Formula	Space group	Case	Theory	Remark	Result
wurtzite AlN	P63mc	Ge on Al's site next to Mg on Al's site, charge +1, spin 1/2, about Cs symmetry, nucleus: Al with 4 N at 1.87 to 1.91 Å, 1.91 Å from the atom with the most spin, mean of 2 alike	HSE06	-	quadrupole coupling eQVzz/h of ²⁷Al 5.88 MHz; field-gradient asymmetry η 0.43; net spin on the atom (in its Voronoi cell) -0.004 electrons; net s spin on the atom (in its PAW sphere) -0.003 electrons; net p spin on the atom (in its PAW sphere) -0.005 electrons; net d spin on the atom (in its PAW sphere) 0.004 electrons
α-alumina	R3̄c	carbon substituting for oxygen next to zirconium substituting for aluminum, charge 0, spin 1/2, about C1 symmetry, nucleus: Al with 5 O at 1.83 to 2.07 Å and 1 C at 1.94 Å, 1.94 Å from the atom with the most spin	HSE06	-	quadrupole coupling eQVzz/h of ²⁷Al -11.8 MHz; field-gradient asymmetry η 0.40; net spin on the atom (in its Voronoi cell) 0.009 electrons; net s spin on the atom (in its PAW sphere) -0.003 electrons; net p spin on the atom (in its PAW sphere) -0.001 electrons; net d spin on the atom (in its PAW sphere) 0.004 electrons
4H-SiC	P63mc	Al on Si's site next to Be on Si's site, 4H polytype, charge 0, spin 1/2, on the hexagonal site of Si and the quasi-cubic site of Si, about Cs symmetry, nucleus: Al with 4 C at 1.95 to 2.08 Å, part of the defect, 4.46 Å from the atom with the most spin	r2SCAN on HSE06 geometries	the ground state is unsure; may be spin-contaminated	quadrupole coupling eQVzz/h of ²⁷Al 9.40 MHz; net spin on the atom (in its Voronoi cell) 0.000 electrons